DFT results

When ScAgAlSn (Pmmm) is calculated with hybrid DFT (HSE06), the mean atomic volume is 20 Å3/atom. When La2Ag3Ga (Cm) is calculated with DFT (LDA) (remark: doubtful: it includes the strain energy of another functional's geometry), the enthalpy of formation is -0.4 eV per atom. When ordered In₀.₅Ga₀.₅P₀.₂₅As₀.₇₅ (Pmm2, no. 25) is calculated with DFT (LDA), the minimum optical phonon frequency ω_min at the Γ point (imaginary modes negative) is 49.81 1/cm. We ran r2SCAN+D4 on ordered CuGa₀.₅Al₀.₅O₂ (P6̄m2, no. 187) and found that its minimum optical phonon frequency ω_min at the Γ point (imaginary modes negative) is 35.72 1/cm, its one-third of the trace of the high-frequency dielectric tensor is 5.374 and its direction-averaged n(0) is 2.318.